crystal  case  functional  remark  average length of the bonds to antimony [Å]  effective coordination number (ECoN) of Sb  average length of the bonds to titanium [Å]  effective coordination number (ECoN) of Ti  average length of the bonds to beryllium [Å]  effective coordination number (ECoN) of Be
α-PbO2-type TiO2 with 1 Be for Ti and 2 Sb for Ti in 8 formula units  lowest arrangement found, stress-free, space group P1  r2SCAN+rVV10  not checked against measurements; the α-PbO2-type cell is partly reconstructed; the α-PbO2-type cell's phonons weren't tested  1.980  6  1.927  5.2  1.656  3.6